Computed values

Crystal, Space group, Case, Theory, Remark, Result
ZnRh₂Cd, "Fm3̄m, no. 225", -, HISS, -, lowest zone-center optical phonon frequency (negative if imaginary) 172.3 cm^-1
VMo, Pm-3m, 1 + 1 superlattice, DFT-LDA, -, DOS within ~0.4 eV of EF 0.765 states/eV per atom; arithmetic mean of the Voigt and Reuss shear moduli 81.87 GPa; Hill-averaged Young's modulus 222.2 GPa; polarization-averaged intraband plasma energy 8.281 eV; ⟨ρλ⟩ (orientational average) 5.761 10⁻¹⁶ Ω m²; Poisson's ratio (Voigt–Reuss–Hill average) 0.357
Pt₃Ti, "I4/mmm, no. 139", -, r2SCAN+SOC, -, DOS within ~0.2 eV of EF 0.551 states/eV per atom
Al₄PAs₂Sb, "I4̄, no. 82", on the lattice of Ga4PAs2Sb, r²SCAN, -, mean NN distance 2.439 Å; average Al-site bond length (4 nearest neighbors) 2.483 Å
CdCN₂, "R3̄m, no. 166", -0.5% biaxial strain in the (0001) plane, GW (G0W0 from HSE06), -, theoretical E_gap 4.28 eV
Ag₂PAsO₆, "P1̄, no. 2", -, GGA-PBEsol, -, Debye temperature from elastic wave velocities 341.6 K
Ga₂AlMo₃Sb₃, "Fmm2, no. 42", -1.6% biaxial strain in the (100) plane, PET-OMAD-S (machine-learned potential), -, volume 16.5 Å³/atom
Mg₃HgTe₃Se, "Pm, no. 6", -, GGA-PBEsol, doubtful, average ε∞ 7.689; direction-averaged n(0) 2.773
RbCl2F, P4/mmm, +1% uniaxial strain along [100], BEEF-vdW, -, volume 29.4 Å³/atom
GaAlIn₂S₄, "C2, no. 5", -, B3PW91, -, theoretical E_gap 1.30 eV
Cd₂Mg₂NaP₃, "R3̄m, no. 166", -, MACE-MPA-0 (machine-learned potential), -, "C44 16.12 GPa; Poisson's ratio (Voigt–Reuss–Hill average) 0.307; polycrystalline longitudinal sound velocity 4.503 km s⁻¹; speed of sound (shear waves, polycrystal) 2.378 km s⁻¹; Debye temperature from elastic wave velocities 281.1 K"
TaP, "I4₁md, no. 109", -3.6% uniaxial strain along [001], revTPSS, -, volume 15.3 Å³/atom